r²SCAN+rVV10 run on ThAs (space group Fm-3m) finished: formation energy from the elements = -1.60 eV/atom
r²SCAN+rVV10 run on RbAuTe2 (space group P4/mbm, #127) finished: formation energy from the elements = -0.60 eV/atom
r²SCAN+rVV10 run on Sr4ON2 (space group R-3m, #166) finished: formation energy from the elements = -1.31 eV/atom
r²SCAN+rVV10 run on Lu5Pd2Bi (space group I4/mcm, #140) finished: formation energy from the elements = -0.73 eV/atom